DFT results

Compound & Symmetry & Theory & Result \\
\hline
CoAl2 & Cmcm & PET-OMat-S (machine-learned potential) & Hill-averaged shear modulus GH 66.77 GPa; E_Hill 171.9 GPa; Voigt-Reuss-Hill Poisson ratio ν_VRH 0.287; longitudinal wave speed cL in a polycrystal 6.820 km/s; vt (polycrystal) 3.726 km/s; elastic-constant Debye temperature TD 526.2 K \\
W₂Cu & P3̄m1 & SevenNet-0 (machine-learned potential) & Hill-averaged shear modulus GH 36.59 GPa; E_Hill 104.7 GPa; c11 351.8 GPa; c12 231.7 GPa; c13 153.3 GPa; c33 505.1 GPa \\
Rb₂NaAuO & P4/mmm & GGA-PBEsol & Hill-averaged shear modulus GH 12.74 GPa; E_Hill 31.96 GPa; c11 43.97 GPa; c12 6.31 GPa; c13 10.45 GPa \\
CsRbLi₂BrCl₃ & Cm & GGA-PBEsol & Hill-averaged shear modulus GH 8.38 GPa; E_Hill 21.75 GPa; Γ-point frequency of the computational cell's topmost phonon branch 360.0 cm^-1; energy relative to the composition-weighted average of CsRbLi₂Br₄ and CsRbLi₂Cl₄ in their Amm2 forms 8.375 meV per atom; Voigt-Reuss-Hill Poisson ratio ν_VRH 0.298; longitudinal wave speed cL in a polycrystal 3.099 km/s \\
SrRh₂P₂ & P3₂21 & GGA-PBEsol & Hill-averaged shear modulus GH 55.50 GPa; E_Hill 145.4 GPa; c11 188.0 GPa; c12 103.1 GPa; c13 86.81 GPa; c33 219.7 GPa \\
SrCaBiSbO6 & R3 & GGA-PBEsol & Hill-averaged shear modulus GH 55.39 GPa; E_Hill 144.6 GPa; c11 225.8 GPa; c12 104.2 GPa; c13 75.16 GPa; c33 173.1 GPa \\
Mg₃BN₃ & P4/mmm & MACE-MPA-0 (machine-learned potential) & Hill-averaged shear modulus GH 50.20 GPa; E_Hill 127.3 GPa; c11 225.4 GPa; c12 -4.16 GPa; c13 47.09 GPa; c33 195.4 GPa \\
Sr₆STeSe₄ & C2/m & PET-MAD-S 1.6 (machine-learned potential) & Hill-averaged shear modulus GH 28.64 GPa; E_Hill 70.52 GPa; Voigt-Reuss-Hill Poisson ratio ν_VRH 0.231; longitudinal wave speed cL in a polycrystal 4.302 km/s; vt (polycrystal) 2.544 km/s; elastic-constant Debye temperature TD 266.2 K \\